Simulation summary

[r2SCAN ΔSCF on r2SCAN+rVV10 geometries] (111) surface of iridium with 25% of its fcc hollows occupied by oxygen in a 2×2 superstructure, C atom (bonded to 3 H and S) of intact adsorbed MeSH, surface coverage 0.98 nm⁻² (remark: not checked against measurements): core-level C 1s binding-energy shift (relative to C bonded to 3 H and S in gaseous MeSH, after adding the adsorbate-free surface's work function) = -1.14 eV, initial-state part of the C 1s shift (relative to C bonded to 3 H and S in gaseous MeSH, after adding the adsorbate-free surface's work function) = 1.37 eV, final-state (screening) part of the C 1s shift (relative to C bonded to 3 H and S in gaseous MeSH, after adding the adsorbate-free surface's work function) = -2.51 eV
[PBEsol ΔSCF on r2SCAN+rVV10 geometries] a-SiO2 (4.1 Si-CH3/nm²), C atom (in a molecule with no bond to the surface; bonded to H and 2 C; one of 5 alike) of intact adsorbed benzaldehyde, surface coverage 0.69 nm⁻² (remark: not checked against measurements; one small patch, and a learned potential made the glass; at best metastable, as a reacted form is lower): core-level C 1s binding-energy shift (relative to C bonded to H and 2 C in gaseous benzaldehyde, 1.38 and 1.40 Å from its heavy neighbours) = -1.02 eV
[RPBE ΔSCF on r2SCAN+rVV10 geometries] Ru(0001) (clean surface), C atom (bonded to 3 H and S) of intact adsorbed MeSO3H, surface coverage 0.99 nm⁻² (remark: not checked against measurements; at best metastable, as a reacted form is lower; the hole is probably overscreened in this small cell; a charge-transfer final state, so the main line may lie higher): core-level C 1s binding-energy shift (relative to C bonded to 3 H and S in gaseous MeSO3H, after adding the adsorbate-free surface's work function) = -0.30 eV
[PBEsol ΔSCF on r2SCAN+rVV10 geometries] Mo(110)-(2×1) with 0.5 ML of O in threefold hollow sites, C atom (bonded to 3 H and C) of intact adsorbed EtCOOH, surface coverage 0.89 nm⁻² (remark: not checked against measurements): core-level C 1s binding-energy shift (relative to C bonded to 3 H and C in gaseous EtCOOH, after adding the adsorbate-free surface's work function) = -0.60 eV
[r2SCAN ΔSCF on r2SCAN+rVV10 geometries] hydroxylated α-Al2O3(0001) surface with 15.3 bridging OH groups per nm², C atom (in C9H17N2Zr; bonded to H, 2 C and Zr; one of 5 alike) of the adsorbed product of the step O-H* + ZrCp(NMe2)3 → O-Zr(C5H5)(NMe2)2* + HNMe2, surface coverage 0.73 nm⁻² (remark: not checked against measurements; the product may have lower forms): core-level C 1s binding-energy shift (relative to C bonded to H, 2 C and Zr in gaseous ZrCp(NMe2)3) = -1.58 eV, initial-state part of the C 1s shift (relative to C bonded to H, 2 C and Zr in gaseous ZrCp(NMe2)3) = -0.79 eV, final-state (screening) part of the C 1s shift (relative to C bonded to H, 2 C and Zr in gaseous ZrCp(NMe2)3) = -0.79 eV
[RPBE ΔSCF on r2SCAN+rVV10 geometries] clean (001) face of TiSi2 in the C54 structure, C atom (bonded to 2 H and 2 C; one of 2 alike) of intact adsorbed BuSH, surface coverage 0.64 nm⁻² (remark: not checked against measurements; the thin slab distorts; the surface is metastable, as it has a lower form; the hole is probably overscreened in this small cell): core-level C 1s binding-energy shift (relative to C bonded to 2 H and 2 C in gaseous BuSH, 1.52 and 1.53 Å from its heavy neighbours, after adding the adsorbate-free surface's work function) = -1.19 eV
[HSE06 ΔSCF on r2SCAN+rVV10 geometries] hydroxylated (-111) face of monoclinic-phase HfO2 bearing 2.3 terminal and 2.3 bridging OH groups per square nanometer, C atom (in C5H13O2Si; bonded to 3 H and O; one of 2 alike) of the adsorbed product of the step O-H* + Si(nPr)(OMe)3 → O-Si(nPr)(OMe)2* + MeOH, surface coverage 0.76 nm⁻² (remark: not checked against measurements; the product may have lower forms): core-level C 1s binding-energy shift (relative to C bonded to 3 H and O in gaseous Si(nPr)(OMe)3) = -0.98 eV
[HSE06 ΔSCF on r2SCAN+rVV10 geometries] clean (100) surface of silicon with p(2×2) ordering of buckled dimers, C atom (bonded to 2 H, and to 2 Si of the surface) of intact adsorbed CH2, surface coverage 0.85 nm⁻² (remark: not checked against measurements): core-level C 1s binding-energy shift (relative to C bonded to 4 H in gaseous CH4) = -2.24 eV
[HSE06 ΔSCF on r2SCAN geometries] C in Fd-3m, interstitial O, charge 0, atom: C with 4 C at 1.46 to 1.55 Å, 3.2 Å from the defect (remark: such values missed their lab check): core-level C 1s binding-energy shift (relative to the perfect crystal) = -0.27 eV
[r2SCAN ΔSCF on r2SCAN+rVV10 geometries] bare amorphous InGaZnO4, C atom (bonded to H and 2 C, and to Zn of the surface) of intact adsorbed MgCp2, coverage 0.86 per nm² (remark: not checked against measurements; one small patch, and a learned potential made the glass; partly dissociated, with a bond stretched by over 18%; at best metastable, as a reacted form is lower): core-level C 1s binding-energy shift (relative to C bonded to H, 2 C and Mg in gaseous MgCp2) = -0.10 eV, initial-state part of the C 1s shift (relative to C bonded to H, 2 C and Mg in gaseous MgCp2) = 1.16 eV, final-state (screening) part of the C 1s shift (relative to C bonded to H, 2 C and Mg in gaseous MgCp2) = -1.26 eV
[PBEsol ΔSCF on r2SCAN+rVV10 geometries] clean RuAl(110) surface, C atom (bonded to 3 H and Ga) of intact adsorbed GaMe3, surface coverage 1.00 nm⁻² (remark: not checked against measurements; at best metastable, as a reacted form is lower): core-level C 1s binding-energy shift (relative to C bonded to 3 H and Ga in gaseous GaMe3, after adding the adsorbate-free surface's work function) = -1.57 eV